Calculated properties

formula	space group	case	theory	remark	result	experiment
BiCa2SbO6	No. 148	under 2 GPa	DFT (PBEsol)	-	lowest ω_opt(Γ) (< 0 if imaginary) 123.0 1/cm; mean clamped-ion dielectric constant 4.966; direction-averaged n(0) 2.228; optical anisotropy Δn (n_e − n_o) -0.119	-
Ga2Cd2O5	No. 160	-	DFT (r2SCAN)	-	lowest ω_opt(Γ) (< 0 if imaginary) 33.92 1/cm	-
AuTiZr	No. 107	-	DFT-LDA	-	lowest ω_opt(Γ) (< 0 if imaginary) 119.8 1/cm	-
AgNaF2	No. 11	+2% [100] uniaxial strain, lateral dimensions fixed	DFT (PBEsol)	-	lowest ω_opt(Γ) (< 0 if imaginary) 55.26 1/cm	-
ordered Ta0.5Nb0.5Pd5	No. 12	-	PET-OMat-S (machine-learned potential)	-	lowest ω_opt(Γ) (< 0 if imaginary) 70.25 1/cm	-
PbIn2Cl6	No. 146	-	PET-MAD-S 1.6 (machine-learned potential)	-	lowest ω_opt(Γ) (< 0 if imaginary) 31.70 1/cm	-
AlAgTa	No. 107	-	PET-OMat-S (machine-learned potential)	-	lowest ω_opt(Γ) (< 0 if imaginary) 91.77 1/cm	-
Al2GaN3	No. 129	-1.2% (110) biaxial strain	DFT (r2SCAN)	-	lowest ω_opt(Γ) (< 0 if imaginary) 150.7 1/cm; lattice thermal conductivity at 300 K, averaged over x, y and z 24.96 W m-1 K-1; lattice thermal conductivity perpendicular to the c axis at 300 K 28.08 W m-1 K-1; κ_L along the c axis at 300 K 18.73 W m-1 K-1; κ_l,avg (300 K, no isotope scattering) 25.12 W m-1 K-1	-
Ca2CdTeO6	R3	-	SevenNet-l3i5+D3(BJ) (machine-learned potential)	-	lowest ω_opt(Γ) (< 0 if imaginary) 113.5 1/cm	-
high-temperature hexagonal barium monoaluminate	-	-	DFT (r2SCAN)	-	lowest ω_opt(Γ) (< 0 if imaginary) 61.31 1/cm	-
AuAgCs6O2	No. 187	-	hybrid DFT (HSE06)	-	lowest ω_opt(Γ) (< 0 if imaginary) 14.88 1/cm	-
InHCl	No. 139	-	DFT (PBEsol)	-	lowest ω_opt(Γ) (< 0 if imaginary) 32.93 1/cm; mean clamped-ion dielectric constant 4.401; direction-averaged n(0) 2.098	-
AgSrO2	No. 123	+0.8% strain applied along the [001] axis	HISS	-	lowest ω_opt(Γ) (< 0 if imaginary) 107.2 1/cm	-
MgPb4S5	No. 166	-	DFT (PBEsol)	-	lowest ω_opt(Γ) (< 0 if imaginary) 34.94 1/cm	-
calcium tungsten oxide	No. 13	-1.6% (100) biaxial strain	DFT (PBEsol)	-	lowest ω_opt(Γ) (< 0 if imaginary) 74.85 1/cm; mean clamped-ion dielectric constant 4.268; direction-averaged n(0) 2.066	unstrained CaWO4 (I41/a): electronic permittivity = 3.5 (single crystal, along c), refractive index = 1.92 (at 430 nm)
NaGaAs	C2/m	-	PET-MAD-S 1.6 (machine-learned potential)	-	lowest ω_opt(Γ) (< 0 if imaginary) 84.06 1/cm	-
Ga2Ag2Sc	No. 139	-	DFT (r2SCAN)	-	lowest ω_opt(Γ) (< 0 if imaginary) 81.51 1/cm	-
Bi2Sn2STe4	No. 164	-	DFT-LDA	-	lowest ω_opt(Γ) (< 0 if imaginary) 27.30 1/cm	-
Ga2Ni2Ge	No. 164	-	SevenNet-0 (machine-learned potential)	-	lowest ω_opt(Γ) (< 0 if imaginary) 90.21 1/cm	-
BaGeTe2	No. 166	-	DFT (PBEsol)	-	lowest ω_opt(Γ) (< 0 if imaginary) 51.23 1/cm; mean clamped-ion dielectric constant 13.00; direction-averaged n(0) 3.605	-
CaCu2P2	P-3m1	-	DFT (PBEsol)	-	lowest ω_opt(Γ) (< 0 if imaginary) 87.69 1/cm	-
YHfB4	No. 47	-	SevenNet-l3i5 (machine-learned potential)	-	lowest ω_opt(Γ) (< 0 if imaginary) 141.1 1/cm	-
tin(IV) selenide	No. 122	-1.5% strain applied along the [110] axis	DFT (r2SCAN)	-	lowest ω_opt(Γ) (< 0 if imaginary) 43.08 1/cm	-
Al2PtHf6	No. 189	-1% (11-20) biaxial strain	DFT (PBEsol)	-	lowest ω_opt(Γ) (< 0 if imaginary) 81.02 1/cm	-
RhFeHf2	No. 123	-	DFT (r2SCAN)	-	lowest ω_opt(Γ) (< 0 if imaginary) 81.91 1/cm	-
AlBiO2S	No. 99	-	DFT (PBEsol)	-	lowest ω_opt(Γ) (< 0 if imaginary) 135.6 1/cm; mean clamped-ion dielectric constant 6.975; direction-averaged n(0) 2.641; optical anisotropy Δn (n_e − n_o) -0.454	-
Al3PAs2	No. 186	-	GFN1-xTB (tight binding)	-	lowest ω_opt(Γ) (< 0 if imaginary) 37.26 1/cm	-
Ti2CAs	R-3m	-	SevenNet-0 (machine-learned potential)	doubtful: it relaxed to a cell whose proportions differ from the given one's by over 8%	lowest ω_opt(Γ) (< 0 if imaginary) 149.8 1/cm	-
ZnTi4	No. 139	+1.2% (100) biaxial strain	DFT (PBEsol)	-	lowest ω_opt(Γ) (< 0 if imaginary) 103.9 1/cm	-
Pd2Tl3	P-3m1	-	optB88-vdW	-	lowest ω_opt(Γ) (< 0 if imaginary) 56.64 1/cm	-
B2 RuAl	Pm-3m	-1.5% biaxial strain in the (110) plane	PET-MAD-S 1.6 (machine-learned potential)	-	lowest ω_opt(Γ) (< 0 if imaginary) 316.9 1/cm	-
Al2CO	P-4m2	-	DFT (PBEsol)	-	lowest ω_opt(Γ) (< 0 if imaginary) 299.5 1/cm; lattice thermal conductivity at 300 K, averaged over x, y and z 54.79 W m-1 K-1; lattice thermal conductivity perpendicular to the c axis at 300 K 61.85 W m-1 K-1; κ_L along the c axis at 300 K 40.66 W m-1 K-1; κ_l,avg (300 K, no isotope scattering) 54.90 W m-1 K-1	-